Simulation summary

According to r2SCAN+rVV10, a 3-atom Nb cluster on α-cristobalite SiO2(101) with 2.4 OSiMe3 and 2.4 OH per nm² (lowest form found, unreacted with the surface) (remark: this method missed its lab check; an atom lies within the surface; may include a change of the surface itself; rests on an intact structure that is metastable against reacting with the surface) has a −E_form per atom of the adsorbed cluster, relative to isolated adatoms (positive = stable) of 2.07 eV and an E_(N−1) + E_1 − E_N (adsorbed clusters and isolated adatom) of 3.22 eV.
According to TASK on r2SCAN+rVV10 geometries, a short-circuited RuAl(110)/Hf₀.₅Zr₀.₅O₂(001)/RuAl(110) capacitor with a ferroelectric Pca2_1 film (8 cation planes thick, ordered alloy, CsCl-type RuAl strained to fit the film, abrupt single-domain model, polarization counted from cubic fluorite, with 1/2 O removed and 1/2 F added for each outermost cation at its top interface, polarized away from the top interface) (remark: the same calculation in HSE06 missed its lab check) has an n-type SBH (polarization away from the interface) of 1.83 eV, an electron injection barrier at the electrode to which the polarization points of 2.04 eV, an E_F − E_V at the interface that the polarisation points away from of 3.52 eV and a p-type Schottky barrier with polarisation pointing towards the interface of 3.30 eV.
According to harmonic transition-state theory on optB88-vdW//rev-vdW-DF2, the dissociation of adsorbed Ir(CH₂CHCH₂)₂ into adsorbed Ir(CH₂CHCH₂)(CH₂CHCH) and H on Ir(111) (remark: the same calculation in rev-vdW-DF2 missed its lab check on barriers) has a decadic logarithm of the forward rate coefficient in s⁻¹ at 200 °C of 8.4, a decadic logarithm of the forward rate coefficient in s⁻¹ at 300 °C of 9.2, a decadic logarithm of the forward rate coefficient in s⁻¹ at 400 °C of 9.7 and a lg(k_rev/s⁻¹) at 300 °C, site-normalised, unit coverages of 5.7.
According to r2SCAN+rVV10, a single F adatom on bare NiAl(110) has a shortest adatom–Al bond length at the global-minimum site of 1.68 Å, a vertical distance above the outermost atom of the clean surface, at the minimum-energy site of 1.92 Å, a Bader charge q in the most favorable site of -0.89 e and an absolute value of the Hirshfeld-projected spin moment on the adatom, most stable site of 0.00 μ_B.
According to DFT-r2SCAN, La-doped orthorhombic Pbcn HfO₂ with 6.25% of cation sites doped and charge-compensating O vacancies on 1.56% of O sites (polar-phase (111) in-plane lattice, ε_∥ = +2%, this phase in its lowest-energy epitaxial orientation, single quasirandom Hf₃₀La₂O₆₃ supercell) (remark: not checked against measurements) has an energy referenced to the polar Pca21 film of 21.1 meV per formula unit.
According to HSEsol, Al on Si's site next to P on Si's site in HfSiO4 in I41/amd (in its lowest form at each charge) (remark: not checked against measurements) has a lowest eigenvalue of the elastic dipole tensor in charge state 0 (positive for lattice expansion) of 3.4 eV, a middle principal value of the elastic dipole tensor P_ij at q = 0 (positive = expands the crystal) of 3.5 eV and an elastic dipole tensor, max. principal value (q = 0, > 0 for expansion) of 6.1 eV.
According to HSE06 ΔSCF on r2SCAN+rVV10 geometries, a surface Zr atom (bonded to 6 O, and to C of the adsorbate; 1.6 Å below the adsorbate-free surface's top heavy atom) beside intact adsorbed Pt(MeCp)Me3 on hydroxylated (1̄11) surface of monoclinic ZrO₂ with 4.5 bridging OH groups per nm² (surface concentration Γ = 0.75 nm⁻²) (remark: its lab check passed, but had no case like this; its calibration, in a metal, may not carry over; less sure for a transition metal in a compound) has a Zr 3d5/2 core ionization energy (relative to the vacuum level of the surface with no adsorbate, calibrated using one experimental peak) of 185.83 eV.
According to LAK on r2SCAN geometries, an O atom (bonded to 3 Ga; 2.72 Å from the defect) at an O vacancy holding one H (charge +1; as H on metal; the missing O was bonded to 3 Ga; nearest metals Ga at 1.7 Å, Ga at 2.7 Å, Ga at 2.8 Å, Ga at 3.1 Å and Ga at 3.4 Å) in amorphous Ga-Zn mixed oxide with a molar Ga-to-Zn ratio of 5:1 (remark: such values missed their lab check; a learned potential made the glass) has a NQCC C_Q for ¹⁷O of 4.76 MHz.
At the ωB97M-V//ωB97X-D3(BJ) level, gaseous SbCl2(NiPr2) (name: dichloro(diisopropylamido)antimony) shows a weight of Sb-centered 5p orbitals in the relaxed anion's excess-electron orbital of 77 %, a weight of Cl-centered 3p orbitals in the relaxed anion's excess-electron orbital of 11 %, a weight of N-centered 2p orbitals in the relaxed anion's excess-electron orbital of 6 % and a √⟨r²⟩ of the excess-electron orbital at the anion's equilibrium structure of 2.0 Å.
At the r2SCAN molecular dynamics level, the recoil ejection of H from the surface of HF-modified a-HfO₂ (10.0 HF per nm² added to the bare surface) (H atom 2.12 Å below the topmost atom, with 1 H-F bond to the surface, 7.709 eV recoil along the outward surface normal, 1.19 nm² cell, 0 K, single trajectory) (remark: a learned potential made the glass) shows an E_kin,⊥ of the H atom at 1.42 fs of 7.12 eV, an E_kin,⊥ of the H atom at 2.96 fs of 5.26 eV, an E_kin,⊥ of the H atom at 4.82 fs of 2.74 eV, an E_kin,⊥ of the H atom at 7.19 fs of 1.18 eV, an E_kin,⊥ of the H atom at 11.53 fs of 0.42 eV and an E_kin,⊥ of the H atom at 18.55 fs of 0.22 eV.
According to optB88-vdW//rev-vdW-DF2, the reaction Ni(CH3N(CH3)CH2CHN(CH3)CH3)* → Ni* + CH3N(CH3)CH2CHN(CH3)CH3* on Ni/Si-terminated NiSi(010) (axes b < a < c) (remark: the same calculation in rev-vdW-DF2 missed its lab check) has an E_TS − E_IS, with the adsorbed reactant as initial state of 0.85 eV.
At the transition-state theory on r2SCAN+rVV10 level, the reaction Mg-O + NH3 → Mg-NH2 + H-O of one molecule with one Mg-O bond in amorphous MgSiO3 (at one 1.97 Å bond picked for a low transition state, with the attacked Mg bonded to 4 O, and the leaving O to 1 Si and 2 Mg at angles of 91° and 141° to the bond) (remark: not checked against measurements; a learned potential made the glass; other bonds change too; the attacked bond doesn't fully break; no tunnelling or back reaction) shows a log10 prefactor (s⁻¹, incl. ZPE term, 25 °C) of 13.5, a log10 prefactor (s⁻¹, incl. ZPE term, 400 °C) of 13.2 and a log10 prefactor (s⁻¹, incl. ZPE term, 900 °C) of 13.2.
At the transition-state theory on PBEsol with r2SCAN+rVV10's prefactor level, one adsorbed Al atom on a (110)-oriented W substrate compressed by 3% along both in-plane directions (remark: not checked against measurements) shows a surface-diffusion hop rate per path, lowest-barrier direction, 25 °C of 9400 s⁻¹, a surface-diffusion hop rate per path, lowest-barrier direction, 100 °C of 550000 s⁻¹, a surface-diffusion hop rate per path, lowest-barrier direction, 250 °C of 5.6e+07 s⁻¹ and a surface-diffusion hop rate per path, lowest-barrier direction, 400 °C of 7.4e+08 s⁻¹.
At the DD-RSH-CAM level, Sc on Mg's site in MgZn3Se4 in P-43m (an ordered alloy) (remark: this method missed its lab check on levels) shows an emission linewidth at 300 K for hole capture by the 0 charge state of 0.31 eV.
According to DFT (LDA), tetragonal P42/nmc HfO₂ with Gd substituting 6.25% of the cation sites and charge-compensating vacancies on 1.56% of the O sites (polar-phase (001) in-plane lattice, ε_∥ = -1%, this phase in its lowest-energy epitaxial orientation, single quasirandom Hf₃₀Gd₂O₆₃ supercell) (remark: not checked against measurements; the tetragonal cell is distorted, and is tetragonal only on average) has a length of the middle pseudocubic axis of 5.066 Å.
At the LAK on r2SCAN geometries level, an O atom (bonded to 1 In, 1 Ga and 2 Zn; 3.15 Å from the defect) at an O vacancy (charge 0; the missing O was bonded to 2 In and 2 Zn; nearest metals In at 1.3 Å, Zn at 2.1 Å, In at 2.4 Å, Zn at 3.1 Å and Zn at 3.1 Å) in amorphous In-Ga-Zn oxide (In:Ga:Zn = 2:1:3) (remark: such values missed their lab check; a learned potential made the glass) shows a NQCC C_Q for ¹⁷O of 2.40 MHz.